Within PBEsol + Boltzmann transport with a constant mean free path, Ni2Ga3 (space group P-3m1, #164) (r2SCAN structure) (remark: the same calculation in r2SCAN missed its lab check) is found to have an initial slope dρ_H/dB of the ordinary Hall resistivity for B ∥ a at 295 K (negative if electron-like) of 1.53 ×10⁻¹⁰ m³/C, a low-field ordinary RH (295 K, H ∥ c) of 2.87 ×10⁻¹⁰ m³/C and a directionally averaged low-field Hall coefficient R0 at T = 295 K of 1.98 ×10⁻¹⁰ m³/C. Within r2SCAN + Boltzmann transport with a constant mean free path, NbRh3 (space group P6_3/mmc, #194) (r2SCAN structure) (remark: this method missed its lab check; may not be converged) is found to have an initial slope dρ_H/dB of the ordinary Hall resistivity for B ∥ a at 295 K (negative if electron-like) of 1.04 ×10⁻¹⁰ m³/C, a low-field ordinary RH (295 K, H ∥ c) of 2.95 ×10⁻¹⁰ m³/C and a directionally averaged low-field Hall coefficient R0 at T = 295 K of 1.68 ×10⁻¹⁰ m³/C. Within HSE06 + Boltzmann transport with a constant mean free path, Lu2Pt (space group Pnma, #62) (r2SCAN structure, axes b < a < c) (remark: the same calculation in r2SCAN missed its lab check; a component's sign depends on the scattering that is assumed; so anisotropic that a polycrystal's value can lie far from the mean) is found to have an initial slope dρ_H/dB of the ordinary Hall resistivity for B ∥ a at 295 K (negative if electron-like) of -0.320 ×10⁻¹⁰ m³/C, a weak-field ordinary Hall coefficient at 295 K with the magnetic field along the b axis of -2.72 ×10⁻¹⁰ m³/C, a low-field ordinary RH (295 K, H ∥ c) of 1.31 ×10⁻¹⁰ m³/C and a directionally averaged low-field Hall coefficient R0 at T = 295 K of -0.575 ×10⁻¹⁰ m³/C. ScRh6P4 (space group P-6, #174) (r2SCAN structure) was studied in LAK + Boltzmann transport with a constant relaxation time (remark: the same calculation in r2SCAN missed its lab check on Hall coefficients for a constant mean free path; so anisotropic that a polycrystal's value can lie far from the mean), where its initial slope dρ_H/dB of the ordinary Hall resistivity for B ∥ a at 295 K (negative if electron-like) equals -8.77 ×10⁻¹⁰ m³/C, its low-field ordinary RH (295 K, H ∥ c) equals -0.716 ×10⁻¹⁰ m³/C and its directionally averaged low-field Hall coefficient R0 at T = 295 K equals -6.08 ×10⁻¹⁰ m³/C.